DFT results

crystal, case, theory, remark, log10 of the desorption rate constant in s⁻¹ at 200 °C, log10 of the desorption rate constant in s⁻¹ at 300 °C, log10 of the desorption rate constant in s⁻¹ at 400 °C
Rh(Me-amd)(CO)2 adsorbed on Rh(111), "Me-amd: N,N'-dimethylacetamidinate", detailed balance with unit sticking on r2SCAN+rVV10//rev-vdW-DF2, the same calculation in rev-vdW-DF2 missed its lab check on binding energies; the slab's lower magnetic state isn't used, -24.3, -16.5, -11.1
CH3Cl adsorbed on the Mo/N-terminated (001) surface of β-Mo2N, -, detailed balance with unit sticking on rev-vdW-DF2, this method missed its lab check on binding energies, 7.6, 8.9, 9.7
BH3 adsorbed on Cu(111), -, detailed balance with unit sticking on rev-vdW-DF2, this method missed its lab check on binding energies, 1.4, 4.0, 5.8
HCl adsorbed on Mo/Si-terminated tetragonal MoSi2(110), -, detailed balance with unit sticking on r2SCAN+rVV10//rev-vdW-DF2, "the same calculation in rev-vdW-DF2 missed its lab check on binding energies; some starts fell apart, so it may be short-lived", 9.1, 10.0, 10.6
CH2CHCHO adsorbed on Ru(0001), -, detailed balance with unit sticking on RPBE//rev-vdW-DF2, the same calculation in rev-vdW-DF2 missed its lab check on binding energies, 7.2, 9.1, 10.4
HI on the Si-terminated (111) surface of NiSi2, -, detailed balance with unit sticking on r2SCAN+rVV10//rev-vdW-DF2, "the same calculation in rev-vdW-DF2 missed its lab check on binding energies; some starts fell apart, so it may be short-lived", 12.1, 12.4, 12.7
SiH3CH3/C54-TiSi2(111) (Si-terminated), -, detailed balance with unit sticking on optB88-vdW//rev-vdW-DF2, the same calculation in rev-vdW-DF2 missed its lab check on binding energies, 11.6, 12.2, 12.6
cod adsorbed on Ir(111), "cod: 1,5-cyclooctadiene", detailed balance with unit sticking on rev-vdW-DF2, this method missed its lab check on binding energies, -2.9, 0.9, 3.6
N2H4(ads) on HfN(100) with Hf/N termination, -, detailed balance with unit sticking on r2SCAN+rVV10//rev-vdW-DF2, the same calculation in rev-vdW-DF2 missed its lab check on binding energies; the program warned about an electronic state, 0.9, 3.7, 5.6
Al(CH2CHCH2)I2(ads) on NiAl(110) with Al/Ni termination, -, detailed balance with unit sticking on RPBE//rev-vdW-DF2, "the same calculation in rev-vdW-DF2 missed its lab check on binding energies; a bond is so stretched that an adsorbate may be little more than its pieces; some starts fell apart, so it may be short-lived", 10.5, 11.8, 12.7
C2H2(ads) on IrAl(110) with Al/Ir termination, -, detailed balance with unit sticking on rev-vdW-DF2, this method missed its lab check on binding energies, -11.4, -6.5, -3.0
SiFI3(ads) on NiSi(111) with Ni/Si termination, -, detailed balance with unit sticking on r2SCAN+rVV10//rev-vdW-DF2, the same calculation in rev-vdW-DF2 missed its lab check on binding energies, 9.8, 11.0, 11.8
acetylacetonate species AlH2(acac) adsorbed on the (110) face of molybdenum, acac: acetylacetonate, detailed balance with unit sticking on optB88-vdW//rev-vdW-DF2, "the same calculation in rev-vdW-DF2 missed its lab check on binding energies; some starts fell apart, so it may be short-lived", -16.7, -10.3, -5.9
NH3 adsorbed at the Al-terminated γ-TiAl(110) surface, -, detailed balance with unit sticking on rev-vdW-DF2, this method missed its lab check on binding energies, 6.7, 8.1, 9.0
SiF2I2 on the Si-terminated (110) surface of Mo3Si, -, detailed balance with unit sticking on r2SCAN+rVV10//rev-vdW-DF2, "the same calculation in rev-vdW-DF2 missed its lab check on binding energies; some starts fell apart, so it may be short-lived", 0.0, 2.9, 4.9
SiBr2I2 on the Si-terminated (10-12) surface of NbSi2, -, detailed balance with unit sticking on rev-vdW-DF2, this method missed its lab check on binding energies, 9.8, 11.0, 11.9
CH4 on Si-terminated tetragonal WSi2(112), -, detailed balance with unit sticking on rev-vdW-DF2, this method missed its lab check on binding energies, 11.2, 11.3, 11.3
Co(Me-amd)2 adsorbed on Si-terminated CoSi2(111), "Me-amd: N,N'-dimethylacetamidinate", detailed balance with unit sticking on RPBE//rev-vdW-DF2, the same calculation in rev-vdW-DF2 missed its lab check on binding energies, 5.5, 8.6, 10.7
AlH2[MeC(NMe)2] on the Ni(111) surface, "Me-amd: N,N'-dimethylacetamidinate", detailed balance with unit sticking on optB88-vdW//rev-vdW-DF2, "the same calculation in rev-vdW-DF2 missed its lab check on binding energies; some starts fell apart, so it may be short-lived", -1.9, 1.9, 4.5
ScBr3(ads) on the mixed Sc–Si termination of ScSi(010) (unit cell edges c < a < b), -, detailed balance with unit sticking on RPBE//rev-vdW-DF2, the same calculation in rev-vdW-DF2 missed its lab check on binding energies; the program warned about an electronic state, -11.7, -6.6, -3.1
TiBr4 adsorbed on the Si-terminated TiSi(210) surface (b < c < a), -, detailed balance with unit sticking on r2SCAN+rVV10//rev-vdW-DF2, the same calculation in rev-vdW-DF2 missed its lab check on binding energies, -8.5, -4.0, -0.9
"RhI3 on Si-terminated RhSi(011) in the MnP structure, indexed with b < a < c", -, detailed balance with unit sticking on rev-vdW-DF2, this method missed its lab check on binding energies, -35.7, -26.3, -19.8
H2 adsorbed on Al-terminated RuAl(100), -, detailed balance with unit sticking on optB88-vdW//rev-vdW-DF2, the same calculation in rev-vdW-DF2 missed its lab check on binding energies, 11.6, 11.6, 11.5
MoH2Cp2 adsorbed on Si-terminated Mo5Si3(110), -, detailed balance with unit sticking on rev-vdW-DF2, this method missed its lab check on binding energies, 1.7, 4.5, 6.4